DFT results

With vdW-DF2, we obtain for Cd5MgTe7Zn (Cm, no. 8) a formation energy from the elements of -0.51 eV per atom.
Calculations on CoCuPd8 (Cmmm, no. 65) with DFT-HSE06 yield a formation energy from the elements of -0.16 eV per atom.
With DFT-HSE06, we obtain for Sc2MnRu2Sn (P-3m1) a formation energy from the elements of -0.57 eV per atom.
Calculations on Se8Ti3Zr (R-3m, no. 166) with OFR2 (remark: doubtful: it includes the strain energy of another functional's geometry) yield a formation energy from the elements of -1.27 eV per atom.
Calculations on ZrGe (zirconium monogermanide) (P6_3/mmc, no. 194) with DFT (LDA) yield a formation energy from the elements of -0.84 eV per atom.
With RPA@r2SCAN, we obtain for S3Sc2Y (P-3m1, no. 164) (remark: doubtful: it includes the strain energy of another functional's geometry) a formation energy from the elements of -2.17 eV per atom.
With optB88-vdW, we obtain for S4Se6Sn4Zr (P3m1, no. 156) a formation energy from the elements of -0.60 eV per atom.
With WC, we obtain for MoTiZr (P3m1, no. 156) a formation energy from the elements of -0.01 eV per atom.
With DFT-HSE06, we obtain for CdHg3Te4 (Pmm2, no. 25) a formation energy from the elements of -0.36 eV per atom.
Calculations on GePbSi6 (Amm2, no. 38) with DFT-HSE06 (remark: doubtful: it includes the strain energy of another functional's geometry) yield a formation energy from the elements of 0.18 eV per atom.
Calculations on N4Sc4Ti (I4/m, no. 87) with MACE-MPA-0 (machine-learned potential) yield a formation energy from the elements of -1.72 eV per atom.
Calculations on LiS8 (P-1, no. 2) with DFT (LDA) yield a formation energy from the elements of -0.26 eV per atom.
Calculations on Y3FeSb (Pm-3m) with DFT (LDA) yield a formation energy from the elements of -0.34 eV per atom.
Calculations on GaNiSn (F-43m, no. 216) with r2SCAN+rVV10 yield a formation energy from the elements of -0.26 eV per atom.
With DFT-PBEsol, we obtain for GaLa2Si3 (Pmm2, no. 25) a formation energy from the elements of -0.73 eV per atom.
Calculations on ScHfO2 (P63/mmc) with DFT-r2SCAN yield a formation energy from the elements of -2.68 eV per atom.
Calculations on alpha-PbO2-type magnesium hydride (relaxed from Pca21) with PET-OMAD-S (machine-learned potential) yield a formation energy from the elements of -0.21 eV per atom. As measured, MgH2 (P42/mnm) has a formation enthalpy of -75.3 kJ/mol (298.15 K).
Calculations on Cs4F5K (I4, no. 79) with DFT-PBEsol yield a formation energy from the elements of -2.66 eV per atom.
With DFT-r2SCAN, we obtain for KORb (P4/nmm, no. 129) a formation energy from the elements of -1.01 eV per atom.
With DFT-PBEsol, we obtain for ZrCoAs (F-43m) a formation energy from the elements of -0.94 eV per atom.
With DFT (LDA), we obtain for BaNiZn (P6_3/mmc, no. 194) (remark: doubtful: it includes the strain energy of another functional's geometry) a formation energy from the elements of -0.04 eV per atom.
Calculations on Pb3SnTe4 (C2/m, no. 12) with AM05 yield a formation energy from the elements of -0.35 eV per atom.
Calculations on ScPt3Al2 (P4/mmm) with PET-MAD-S 1.6 (machine-learned potential) yield a formation energy from the elements of -1.14 eV per atom.
Calculations on HfPt10Ta (C2/m, no. 12) with r2SCAN+rVV10 (remark: doubtful: it includes the strain energy of another functional's geometry) yield a formation energy from the elements of -0.67 eV per atom.
With PBEsol+SOC, we obtain for B19 MoRh a formation energy from the elements of -0.22 eV per atom.
Calculations on Nb3Fe3Ni3InGa2 (Imm2) with DFT-HSE06 yield a formation energy from the elements of -0.15 eV per atom.
Calculations on La3ScS4 (Cmmm) with r2SCAN+SOC yield a formation energy from the elements of -2.32 eV per atom.
With PET-OMat-S (machine-learned potential), we obtain for CTiV2 (Cmcm, no. 63) a formation energy from the elements of -0.40 eV per atom.
Calculations on HgS2Sn (R-3m, no. 166) with DFT-r2SCAN yield a formation energy from the elements of -0.36 eV per atom.
With optPBE-vdW, we obtain for SSc2Se (R3m, no. 160) a formation energy from the elements of -1.86 eV per atom.
With DFT (LDA), we obtain for Au3Ga2Sr (P6/mmm, no. 191) a formation energy from the elements of -0.49 eV per atom.
With DFT-r2SCAN, we obtain for Ca4MgZnP2As2 (Cm) a formation energy from the elements of -1.21 eV per atom.